formula, space group, method, vibrational free energy (50 K) [meV/atom], vibrational free energy (100 K) [meV/atom], vibrational free energy (200 K) [meV/atom], vibrational free energy (298 K) [meV/atom], vibrational free energy (600 K) [meV/atom], vibrational free energy (1000 K) [meV/atom]
A-type Pr2O3, -, r2SCAN, 51, 49, 36, 15, -90, -285
SrAs2O6, "P-31m, trigonal", r2SCAN, 78, 77, 70, 56, -19, -172
CrAu4, I4/m, r2SCAN, 18, 11, -19, -60, -231, -517
Sc3As2S, Immm, r2SCAN, 37, 35, 20, -4, -122, -337
C8H12Br4, "P21/c, monoclinic", r2SCAN+rVV10, 210, 208, 199, 187, 131, 20
In2Te2Se, "Cc, monoclinic", r2SCAN+rVV10, 19, 11, -19, -61, -232, -520
Y2SiO5, "Pnma, orthorhombic", r2SCAN, 75, 73, 66, 52, -27, -185
PbB5O7F3, "Cmc21, orthorhombic", r2SCAN, 112, 111, 103, 90, 24, -112
Mn3(AsO4)2, P21/c, r2SCAN+U, 68, 66, 56, 38, -53, -228
Sr2MgRhO6, I4/m, r2SCAN, 60, 58, 47, 28, -66, -248
K2LiAlP2, "Ibam, orthorhombic", r2SCAN, 40, 38, 23, -2, -118, -332
Rb2MnF5, "P4/mmm, tetragonal", r2SCAN+U, 40, 35, 16, -13, -143, -374
Bi6TeO12, "R-3, rhombohedral", r2SCAN+rVV10, 51, 48, 33, 10, -100, -303
MgMn2O4, "I41/a, tetragonal", r2SCAN+U, 71, 70, 64, 51, -25, -180
tetragonal Rb2TeBr6, I4/m, r2SCAN+rVV10, 13, 2, -34, -83, -277, -593
BaRu6O12, "P4/n, tetragonal", r2SCAN, 70, 68, 60, 45, -36, -199